Calculated properties

formula & case & functional & remark & result \\
\hline
(101) surface of α-cristobalite SiO2 with a single-silanol density of 4.9 nm⁻² & etch step (*O)3SiCl + HCl(g) + H2O(g) → (*O)2SiCl2 + *OH + H2O(g) (HCl breaking the Si-O back bond, with H2O as the proton's relay), simulation cell of 1.63 nm² & HSE06-D3(BJ)//r2SCAN+rVV10 with a ωB97M-V cluster correction & not checked against measurements & reaction energy from separated reactants to separated products 0.93 eV; reaction energy from separated reactants to adsorbed products 0.60 eV \\
clean iridium (111) surface & reaction NH2* → NH* + H* (ligand's decomposition on a metal; following NH3 → NH2* + H), A = 1.02 nm² per surface cell & RPBE//r2SCAN+rVV10 & not checked against measurements & net energy change on reaction, ΔE 0.05 eV \\
the reaction O2* → 2 O* on Al-terminated NiAl(100) & - & optB88-vdW//rev-vdW-DF2 & not checked against measurements & ΔrE for separately adsorbed species -4.73 eV \\
the reaction CH3C(CH3)NCH* → CH3C(CH2)NCH* + H* on Ni/Si-terminated NiSi(010) (axes b < a < c) & - & optB88-vdW//rev-vdW-DF2 & not checked against measurements & ΔrE for separately adsorbed species -0.23 eV \\